Calculated properties

Within LDA, a neutral Y monovacancy (V_Y) in YMn2Ge2 in I4/mmm (supercell of 25 atoms) is found to have a density of electronic states g(E) within roughly 0.4 eV on either side of the Fermi level of 0.900 states/eV per atom, a spin polarization around the Fermi energy of -17.87 %, a net magnetic moment of the simulation cell (spin only) of 30.49 Bohr magnetons and a maximum site-projected spin moment of 3.350 Bohr magnetons. Ru2Co4Cu in P3m1 was studied in r²SCAN, where its density of electronic states g(E) within roughly 0.4 eV on either side of the Fermi level equals 0.852 states/eV per atom, its spin polarization around the Fermi energy equals -41.13 % and its maximum site-projected spin moment equals 2.020 Bohr magnetons. Within HSE06, HfNi4P2 in P42/mnm is found to have a density of electronic states g(E) within roughly 0.4 eV on either side of the Fermi level of 0.476 states/eV per atom. Within SCAN+rVV10, NiAu3As8 in R-3 is found to have a density of electronic states g(E) within roughly 0.4 eV on either side of the Fermi level of 0.401 states/eV per atom. Within SOGGA, PdPt5CoAl2 in Fmm2 is found to have a density of electronic states g(E) within roughly 0.4 eV on either side of the Fermi level of 0.779 states/eV per atom, a spin polarization around the Fermi energy of -41.88 % and a maximum site-projected spin moment of 1.645 Bohr magnetons. Hf2Sn2S5Te3 in Cm was studied in r²SCAN, where its density of electronic states g(E) within roughly 0.4 eV on either side of the Fermi level equals 0.170 states/eV per atom. Pt5Al in Cmmm was studied in PBEsol, where its density of electronic states g(E) within roughly 0.4 eV on either side of the Fermi level equals 0.721 states/eV per atom. Within optB86b-vdW, a neutral Pt monovacancy (V_Pt) (site 2 of 4) in Ca2ScPt7P3 in I-4m2 (supercell of 26 atoms) is found to have a density of electronic states g(E) within roughly 0.4 eV on either side of the Fermi level of 0.354 states/eV per atom. Zr substituting for Ta in TaTi3Si2Ge2 in Pmm2 (1 in 4) was studied in HSE06, where its density of electronic states g(E) within roughly 0.4 eV on either side of the Fermi level equals 0.384 states/eV per atom. ZrSe in Cmcm was studied in PBEsol, where its density of electronic states g(E) within roughly 0.4 eV on either side of the Fermi level equals 0.377 states/eV per atom, its arithmetic mean of the Voigt and Reuss shear moduli equals 80.57 GPa, its Hill Young's modulus EH equals 200.5 GPa, its VRH Poisson's ratio equals 0.244, its longitudinal sound velocity vl (polycrystalline) equals 5.698 km s⁻¹ and its polycrystalline shear wave velocity equals 3.315 km s⁻¹. Within HSE06, a neutral H interstitial defect (H_i) in SrGa6 in P4/mmm (supercell of 28 atoms) is found to have a density of electronic states g(E) within roughly 0.4 eV on either side of the Fermi level of 0.258 states/eV per atom. A neutral Rh monovacancy (V_Rh) (next to 1 Al and 11 Rh) in Rh8Al in I4/mmm (supercell of 27 atoms) was studied in HSE06, where its density of electronic states g(E) within roughly 0.4 eV on either side of the Fermi level equals 0.994 states/eV per atom. Within TM, Ni2AgTe3 in P-3m1 is found to have a density of electronic states g(E) within roughly 0.4 eV on either side of the Fermi level of 0.347 states/eV per atom. Ga incorporated on the Mn sublattice (Ga_Mn) in quadruple perovskite EuCu3Mn4O12 (1-in-8 replacement) was studied in r²SCAN (remark: not the ground state), where its density of electronic states g(E) within roughly 0.4 eV on either side of the Fermi level equals 0.200 states/eV per atom, its spin polarization around the Fermi energy equals 74.09 %, its net magnetic moment of the simulation cell (spin only) equals 40 Bohr magnetons and its maximum site-projected spin moment equals 6.219 Bohr magnetons. Within r²SCAN, RuTlTeO6 in P312 is found to have a density of electronic states g(E) within roughly 0.4 eV on either side of the Fermi level of 0.288 states/eV per atom, a spin polarization around the Fermi energy of -40.73 % and a maximum site-projected spin moment of 1.256 Bohr magnetons. NiAu4Zn3 in P4/mmm was studied in WC, where its density of electronic states g(E) within roughly 0.4 eV on either side of the Fermi level equals 0.453 states/eV per atom. Co8Mn3AlGa4 in Pm-3m was studied in HSEsol, where its density of electronic states g(E) within roughly 0.4 eV on either side of the Fermi level equals 0.506 states/eV per atom, its spin polarization around the Fermi energy equals -50.41 % and its maximum site-projected spin moment equals 3.620 Bohr magnetons. Sc3RuCoAl3Ga in P-6 was studied in PBEsol, where its density of electronic states g(E) within roughly 0.4 eV on either side of the Fermi level equals 0.576 states/eV per atom and its ΔH_mix relative to Sc3RuCoGa4 (P-6) and Sc3RuCoAl4 (P-6) equals -36.84 meV atom⁻¹. Cl incorporated on the O sublattice (Cl_O) (site 1 of 3) in Ca2Co3O8 in C2/m (1-in-16 replacement) was studied in BEEF-vdW, where its density of electronic states g(E) within roughly 0.4 eV on either side of the Fermi level equals 0.436 states/eV per atom, its spin polarization around the Fermi energy equals -65.63 %, its net magnetic moment of the simulation cell (spin only) equals 5 Bohr magnetons and its maximum site-projected spin moment equals 0.670 Bohr magnetons. Within vdW-DF3-opt1, Sr2PtAuN in P4/mmm is found to have a density of electronic states g(E) within roughly 0.4 eV on either side of the Fermi level of 0.449 states/eV per atom. A neutral Au-on-In antisite (Au_In) (site 4 of 4) in Au7AgIn6Sn2 in Pmm2 (supercell of 32 atoms) was studied in optB88-vdW, where its density of electronic states g(E) within roughly 0.4 eV on either side of the Fermi level equals 0.332 states/eV per atom. Within HSE06, damiaoite (PtIn2) is found to have a density of electronic states g(E) within roughly 0.4 eV on either side of the Fermi level of 0.332 states/eV per atom. A neutral Ca vacancy (site 2 of 3) in Ca5AuZn4 in P4/mmm (40-atom cell) was studied in LDA, where its density of electronic states g(E) within roughly 0.4 eV on either side of the Fermi level equals 0.695 states/eV per atom. Sc5In2Al in I4/mmm was studied in HSE06, where its density of electronic states g(E) within roughly 0.4 eV on either side of the Fermi level equals 0.753 states/eV per atom.